PBEsol run on MgPt2Al [I4/mmm] finished: second-order elastic constant C13 = 146.8 GPa, second-order elastic constant C33 = 220.7 GPa, second-order elastic constant C44 = 91.50 GPa, polycrystalline Poisson's ratio ν (Hill average) = 0.327, longitudinal sound speed in the polycrystalline material = 4.593 km s⁻¹, polycrystalline transverse sound velocity = 2.331 km s⁻¹
r2SCAN run on Ra2SrPo3 [P-3m1] finished: second-order elastic constant C13 = 20.23 GPa, second-order elastic constant C33 = 42.33 GPa, second-order elastic constant C44 = 22.40 GPa, polycrystalline Poisson's ratio ν (Hill average) = 0.257, longitudinal sound speed in the polycrystalline material = 2.657 km s⁻¹, polycrystalline transverse sound velocity = 1.520 km s⁻¹
PBEsol run on ScMnSi [P4/nmm] finished: second-order elastic constant C13 = 79.46 GPa, second-order elastic constant C33 = 212.3 GPa, second-order elastic constant C44 = 68.65 GPa, largest local spin magnetic moment μ_spin = 1.925 μB, polycrystalline Poisson's ratio ν (Hill average) = 0.283, longitudinal sound speed in the polycrystalline material = 6.645 km s⁻¹
rVV10 run on Ga3AlSe4 [P3m1] finished: second-order elastic constant C13 = 11.77 GPa, second-order elastic constant C33 = 38.49 GPa, second-order elastic constant C44 = 8.42 GPa, polycrystalline Poisson's ratio ν (Hill average) = 0.266
PBEsol run on Fe6GaSi [P4/mmm] finished: second-order elastic constant C13 = 187.5 GPa, second-order elastic constant C33 = 265.2 GPa, second-order elastic constant C44 = 161.9 GPa, largest local spin magnetic moment μ_spin = 2.541 μB, polycrystalline Poisson's ratio ν (Hill average) = 0.310
PBEsol run on CrMn2Ni5 [I4/mmm] (remark: doubtful) finished: second-order elastic constant C13 = 153.0 GPa, second-order elastic constant C33 = 300.7 GPa, second-order elastic constant C44 = 153.2 GPa, maximum phonon frequency at Γ (simulation cell) = 313.8 cm-1, largest local spin magnetic moment μ_spin = 2.825 μB, polycrystalline Poisson's ratio ν (Hill average) = 0.271
PBEsol run on YRh2Sn [I4/mmm] finished: second-order elastic constant C13 = 135.4 GPa, second-order elastic constant C33 = 197.1 GPa, second-order elastic constant C44 = 68.73 GPa, polycrystalline Poisson's ratio ν (Hill average) = 0.339, longitudinal sound speed in the polycrystalline material = 4.838 km s⁻¹, polycrystalline transverse sound velocity = 2.390 km s⁻¹
PBEsol run on Pt2Ni5 [I4/mmm] finished: second-order elastic constant C13 = 208.8 GPa, second-order elastic constant C33 = 259.9 GPa, second-order elastic constant C44 = 137.7 GPa, largest local spin magnetic moment μ_spin = 0.695 μB, polycrystalline Poisson's ratio ν (Hill average) = 0.330, longitudinal sound speed in the polycrystalline material = 5.146 km s⁻¹
PBEsol run on Sc3CoAu2 [P4/mmm] finished: second-order elastic constant C13 = 100.6 GPa, second-order elastic constant C33 = 165.0 GPa, second-order elastic constant C44 = 48.33 GPa, largest local spin magnetic moment μ_spin = 0.697 μB, polycrystalline Poisson's ratio ν (Hill average) = 0.343
PBEsol run on RhCo3Pt [R3m] finished: second-order elastic constant C13 = 136.2 GPa, second-order elastic constant C33 = 432.0 GPa, second-order elastic constant C44 = 95.78 GPa, largest local spin magnetic moment μ_spin = 1.821 μB, polycrystalline Poisson's ratio ν (Hill average) = 0.290, longitudinal sound speed in the polycrystalline material = 5.641 km s⁻¹
r2SCAN run on WNi2 [P6/mmm] finished: second-order elastic constant C13 = 139.6 GPa, second-order elastic constant C33 = 581.1 GPa, second-order elastic constant C44 = 67.09 GPa, polycrystalline Poisson's ratio ν (Hill average) = 0.330, longitudinal sound speed in the polycrystalline material = 5.513 km s⁻¹, polycrystalline transverse sound velocity = 2.779 km s⁻¹
PBEsol run on MgCdZnSe3 [P3m1] finished: second-order elastic constant C13 = 36.23 GPa, second-order elastic constant C33 = 90.46 GPa, second-order elastic constant C44 = 15.02 GPa, polycrystalline Poisson's ratio ν (Hill average) = 0.349, longitudinal sound speed in the polycrystalline material = 4.024 km s⁻¹, polycrystalline transverse sound velocity = 1.938 km s⁻¹
PBEsol run on Sr2OPo [P4/nmm] finished: second-order elastic constant C13 = 14.26 GPa, second-order elastic constant C33 = 83.64 GPa, second-order elastic constant C44 = 14.50 GPa, polycrystalline Poisson's ratio ν (Hill average) = 0.295, longitudinal sound speed in the polycrystalline material = 3.453 km s⁻¹, polycrystalline transverse sound velocity = 1.861 km s⁻¹
PBEsol run on GdNi4As2 [P42/mnm] finished: second-order elastic constant C13 = 129.5 GPa, second-order elastic constant C33 = 267.0 GPa, second-order elastic constant C44 = 87.33 GPa, largest local spin magnetic moment μ_spin = 6.947 μB, polycrystalline Poisson's ratio ν (Hill average) = 0.306, longitudinal sound speed in the polycrystalline material = 5.284 km s⁻¹
PBEsol run on HfPd2Au [P4/mmm] finished: second-order elastic constant C13 = 124.8 GPa, second-order elastic constant C33 = 333.8 GPa, second-order elastic constant C44 = 72.41 GPa, polycrystalline Poisson's ratio ν (Hill average) = 0.351
PBEsol run on In4AlP4As [I-4m2] finished: second-order elastic constant C13 = 53.59 GPa, second-order elastic constant C33 = 94.97 GPa, second-order elastic constant C44 = 43.19 GPa, polycrystalline Poisson's ratio ν (Hill average) = 0.291, empirical-model Hv = 4.988 GPa, longitudinal sound speed in the polycrystalline material = 4.946 km s⁻¹
PBEsol run on MgY2Sc [P4/mmm] finished: second-order elastic constant C13 = 40.75 GPa, second-order elastic constant C33 = 48.05 GPa, second-order elastic constant C44 = 34.71 GPa, polycrystalline Poisson's ratio ν (Hill average) = 0.312, longitudinal sound speed in the polycrystalline material = 4.273 km s⁻¹, polycrystalline transverse sound velocity = 2.233 km s⁻¹
PBEsol run on VSnO4 [I41md] finished: second-order elastic constant C13 = 154.4 GPa, second-order elastic constant C33 = 423.8 GPa, second-order elastic constant C44 = 104.8 GPa, largest local spin magnetic moment μ_spin = 0.862 μB, polycrystalline Poisson's ratio ν (Hill average) = 0.310, longitudinal sound speed in the polycrystalline material = 7.542 km s⁻¹
PBEsol run on Ni7Cu2 [P-62m] finished: second-order elastic constant C13 = 120.5 GPa, second-order elastic constant C33 = 389.1 GPa, second-order elastic constant C44 = 36.79 GPa, largest local spin magnetic moment μ_spin = 0.685 μB, polycrystalline Poisson's ratio ν (Hill average) = 0.360, longitudinal sound speed in the polycrystalline material = 5.656 km s⁻¹
PBEsol run on BeZn3S2Se2 [R3m] finished: second-order elastic constant C13 = 42.98 GPa, second-order elastic constant C33 = 146.0 GPa, second-order elastic constant C44 = 30.89 GPa, polycrystalline Poisson's ratio ν (Hill average) = 0.294, longitudinal sound speed in the polycrystalline material = 5.170 km s⁻¹, polycrystalline transverse sound velocity = 2.790 km s⁻¹
PBEsol run on GaB3N3P [P3m1] finished: second-order elastic constant C13 = 84.01 GPa, second-order elastic constant C33 = 666.0 GPa, second-order elastic constant C44 = 144.1 GPa, polycrystalline Poisson's ratio ν (Hill average) = 0.217, empirical-model Hv = 24.73 GPa, longitudinal sound speed in the polycrystalline material = 10.39 km s⁻¹
PBEsol run on SrMnRhGe2 [I-4m2] finished: second-order elastic constant C13 = 63.59 GPa, second-order elastic constant C33 = 122.7 GPa, second-order elastic constant C44 = 64.43 GPa, largest local spin magnetic moment μ_spin = 2.620 μB, polycrystalline Poisson's ratio ν (Hill average) = 0.248, longitudinal sound speed in the polycrystalline material = 4.775 km s⁻¹
r2SCAN run on CoPt4 [R-3m] finished: second-order elastic constant C13 = 171.8 GPa, second-order elastic constant C33 = 360.8 GPa, second-order elastic constant C44 = 41.77 GPa, largest local spin magnetic moment μ_spin = 2.188 μB, polycrystalline Poisson's ratio ν (Hill average) = 0.363, longitudinal sound speed in the polycrystalline material = 4.307 km s⁻¹
PBEsol run on BaPdAgZn [R3m] finished: second-order elastic constant C13 = 27.70 GPa, second-order elastic constant C33 = 72.32 GPa, second-order elastic constant C44 = 14.83 GPa, polycrystalline Poisson's ratio ν (Hill average) = 0.317, longitudinal sound speed in the polycrystalline material = 3.302 km s⁻¹, polycrystalline transverse sound velocity = 1.709 km s⁻¹
r2SCAN run on Sr2RuCuO6 [I4/m] (remark: doubtful: it relaxed to a cell whose proportions differ from the given one's by over 8%) finished: second-order elastic constant C13 = 132.6 GPa, second-order elastic constant C33 = 170.0 GPa, second-order elastic constant C44 = 58.70 GPa, largest local spin magnetic moment μ_spin = 1.462 μB, polycrystalline Poisson's ratio ν (Hill average) = 0.347, longitudinal sound speed in the polycrystalline material = 6.055 km s⁻¹
PBEsol run on Co5Ga4Ge [P4/mmm] finished: second-order elastic constant C13 = 169.5 GPa, second-order elastic constant C33 = 243.2 GPa, second-order elastic constant C44 = 83.87 GPa, largest local spin magnetic moment μ_spin = 0.572 μB, polycrystalline Poisson's ratio ν (Hill average) = 0.354, longitudinal sound speed in the polycrystalline material = 5.472 km s⁻¹
PBEsol run on RuCoCu [P-3m1] finished: second-order elastic constant C13 = 124.5 GPa, second-order elastic constant C33 = 405.8 GPa, second-order elastic constant C44 = 90.11 GPa, largest local spin magnetic moment μ_spin = 1.476 μB, polycrystalline Poisson's ratio ν (Hill average) = 0.307, longitudinal sound speed in the polycrystalline material = 5.965 km s⁻¹
PBEsol run on Cs2ThI6 [P-3m1] finished: second-order elastic constant C13 = 4.60 GPa, second-order elastic constant C33 = 15.90 GPa, second-order elastic constant C44 = 1.14 GPa, polycrystalline Poisson's ratio ν (Hill average) = 0.347
PBEsol run on Cu2InAlS4 [I-42m] finished: second-order elastic constant C13 = 69.94 GPa, second-order elastic constant C33 = 106.8 GPa, second-order elastic constant C44 = 40.47 GPa, polycrystalline Poisson's ratio ν (Hill average) = 0.340, longitudinal sound speed in the polycrystalline material = 5.403 km s⁻¹, polycrystalline transverse sound velocity = 2.663 km s⁻¹
PBEsol run on NaSrRhF6 [P312] finished: second-order elastic constant C13 = 48.65 GPa, second-order elastic constant C33 = 68.51 GPa, second-order elastic constant C44 = 35.01 GPa, polycrystalline Poisson's ratio ν (Hill average) = 0.338
PBEsol run on Pt8Ni [I4/mmm] finished: second-order elastic constant C13 = 240.1 GPa, second-order elastic constant C33 = 359.5 GPa, second-order elastic constant C44 = 102.4 GPa, largest local spin magnetic moment μ_spin = 0.811 μB, polycrystalline Poisson's ratio ν (Hill average) = 0.365, longitudinal sound speed in the polycrystalline material = 4.368 km s⁻¹
PBEsol run on HfTiMoCu [P4mm] finished: second-order elastic constant C13 = 108.0 GPa, second-order elastic constant C33 = 207.8 GPa, second-order elastic constant C44 = 50.17 GPa, polycrystalline Poisson's ratio ν (Hill average) = 0.346, longitudinal sound speed in the polycrystalline material = 4.694 km s⁻¹, polycrystalline transverse sound velocity = 2.276 km s⁻¹